At the LDA level, InAlO2 (P4/mmm) shows a density of states within about 0.2 eV of the Fermi energy of 0.229 states/eV per atom and a Fermi velocity averaged over the Fermi surface of 3.177 10⁵ m/s.
At the PBEsol level, platinum silicide (P63mc) shows a density of states within about 0.2 eV of the Fermi energy of 0.303 states/eV per atom, a Fermi velocity averaged over the Fermi surface of 9.695 10⁵ m/s and a total energy with respect to the Pnma structure of 374.9 meV per atom.
At the PBE level, Nb3Si (Pm-3m) (on the lattice of Nb3Ge) (remark: doubtful) shows a density of states within about 0.2 eV of the Fermi energy of 0.980 states/eV per atom and a Fermi velocity averaged over the Fermi surface of 2.923 10⁵ m/s.
According to rev-vdW-DF2, Si4C3Ge (P3m1) (pressurized to 3 GPa) has a density of states within about 0.2 eV of the Fermi energy of 0.228 states/eV per atom.
According to LDA, NiCuAl6 (P-6m2) has a density of states within about 0.2 eV of the Fermi energy of 0.497 states/eV per atom.
According to PBE, CaScGa8 (C2/m) (under +2.25% shear between [001] and [010]) (remark: doubtful) has a density of states within about 0.2 eV of the Fermi energy of 0.412 states/eV per atom.
At the LAK level, ScZnTlC2 (P-4m2) (pressurized to 5 GPa) (remark: doubtful) shows a density of states within about 0.2 eV of the Fermi energy of 0.099 states/eV per atom.
According to LDA, a sheet of VAsCl (using the VAsBr cell parameters) has a density of states within about 0.2 eV of the Fermi energy of 1.039 states/eV per atom, a spin polarization near E_F of 89.36 % and a maximum atom-resolved spin moment of 0.862 μ_B.
According to r²SCAN+rVV10, LaZn3C2 (P6/mmm) (remark: doubtful) has a density of states within about 0.2 eV of the Fermi energy of 0.338 states/eV per atom.
At the SCAN level, TiSnS2Se2 (C2/m) (uniaxially strained by +3% along [010]) shows a density of states within about 0.2 eV of the Fermi energy of 0.208 states/eV per atom.
According to PBE, WTaSe3Te (P3m1) has a density of states within about 0.2 eV of the Fermi energy of 0.477 states/eV per atom.
According to rSCAN, Ge2ScGaTe5 (P3m1) has a density of states within about 0.2 eV of the Fermi energy of 0.374 states/eV per atom.
At the LDA level, TlCu4Se3 (P4/mmm) shows a density of states within about 0.2 eV of the Fermi energy of 0.311 states/eV per atom.
According to PBEsol, W2MoN3 (P-6m2) has a density of states within about 0.2 eV of the Fermi energy of 0.543 states/eV per atom, a G_VRH of 167.7 GPa, a Hill-averaged Young's modulus of 439.8 GPa, a C11 of 671.3 GPa, a C12 of 207.1 GPa and a C13 of 253.0 GPa.
According to PBEsol, a sheet of CeOTe (remark: doubtful) has a density of states within about 0.2 eV of the Fermi energy of 0.915 states/eV per atom.
At the PBE level, ZrHf2Nb (Pmm2) shows a density of states within about 0.2 eV of the Fermi energy of 1.200 states/eV per atom and a Fermi velocity averaged over the Fermi surface of 3.064 10⁵ m/s.
At the r²SCAN+SOC level, Sr4Bi2PN (Amm2) (remark: doubtful) shows a density of states within about 0.2 eV of the Fermi energy of 0.300 states/eV per atom.
At the LDA level, GeSi2C2 (R3m) (+0.8% biaxial strain in the (0001) plane) shows a density of states within about 0.2 eV of the Fermi energy of 0.123 states/eV per atom.
At the PW91 level, HfTaN2 (P4/mmm) shows a density of states within about 0.2 eV of the Fermi energy of 0.378 states/eV per atom and a Fermi velocity averaged over the Fermi surface of 9.765 10⁵ m/s.
At the r2SCAN level, Na2PbPBr (Cmmm) (remark: doubtful) shows a density of states within about 0.2 eV of the Fermi energy of 0.151 states/eV per atom.
At the r2SCAN level, Li2HgBi (F-43m) (using the Li2AuBi cell parameters) shows a density of states within about 0.2 eV of the Fermi energy of 0.521 states/eV per atom and a Fermi velocity averaged over the Fermi surface of 5.587 10⁵ m/s.
According to PBEsol, PdCd2Zn (Pmm2) has a density of states within about 0.2 eV of the Fermi energy of 0.308 states/eV per atom and a Fermi velocity averaged over the Fermi surface of 9.563 10⁵ m/s.
When Hf (P63/mmc) is measured, the shear modulus is 55.8 GPa (polycrystal average from elastic constants). When Hf (hcp, P63/mmc) is measured, the Young's modulus is 138 GPa (294 K). According to rev-vdW-DF2, face-centered cubic hafnium has a density of states within about 0.2 eV of the Fermi energy of 1.465 states/eV per atom, a Fermi velocity averaged over the Fermi surface of 4.568 10⁵ m/s, a G_VRH of 48.38 GPa, a Hill-averaged Young's modulus of 125.7 GPa, a C11 of 142.4 GPa and a C12 of 85.24 GPa.
At the PBEsol level, GaAlNAs (Pmm2) shows a density of states within about 0.2 eV of the Fermi energy of 0.158 states/eV per atom and a Fermi velocity averaged over the Fermi surface of 4.577 10⁵ m/s.
According to PBEsol, GdLaSi4 (I-4m2) has a density of states within about 0.2 eV of the Fermi energy of 0.579 states/eV per atom, a spin polarization near E_F of -10.38 % and a maximum atom-resolved spin moment of 6.736 μ_B.
According to PBE, FeNiB2 (Amm2) has a density of states within about 0.2 eV of the Fermi energy of 0.427 states/eV per atom, a Fermi velocity averaged over the Fermi surface of 3.194 10⁵ m/s, a spin polarization near E_F of 8.55 % and a maximum atom-resolved spin moment of 1.014 μ_B.
At the LDA level, TaSi3C2Ge2 (P3m1) shows a density of states within about 0.2 eV of the Fermi energy of 0.365 states/eV per atom.
At the rev-vdW-DF2 level, ZrSiCSn (R3m) shows a density of states within about 0.2 eV of the Fermi energy of 0.544 states/eV per atom and a Fermi velocity averaged over the Fermi surface of 3.719 10⁵ m/s.
According to PBE, NiCuAl2 (P4/mmm) (uniaxially strained by +1% along [001]) has a density of states within about 0.2 eV of the Fermi energy of 0.228 states/eV per atom, a Fermi velocity averaged over the Fermi surface of 9.162 10⁵ m/s and a strain energy per atom of 0.061 meV per atom.
According to PW91, TiAg (P-6m2) (pressurized to 7.5 GPa) has a density of states within about 0.2 eV of the Fermi energy of 1.185 states/eV per atom and a Fermi velocity averaged over the Fermi surface of 2.793 10⁵ m/s.
Experiment gives Sc (P63/mmc) a shear modulus of 29.4 GPa (298 K) and a Young's modulus of 78 GPa (polycrystal, 298 K). At the PBE level, scandium (Fm-3m) shows a density of states within about 0.2 eV of the Fermi energy of 1.980 states/eV per atom, a G_VRH of 22.46 GPa, a Hill-averaged Young's modulus of 58.81 GPa, a C11 of 69.57 GPa, a C12 of 42.39 GPa and a C44 of 31.44 GPa.
At the PBEsol level, CoCuAl6 (P-6m2) (at 2.5 GPa) (remark: doubtful) shows a density of states within about 0.2 eV of the Fermi energy of 0.378 states/eV per atom.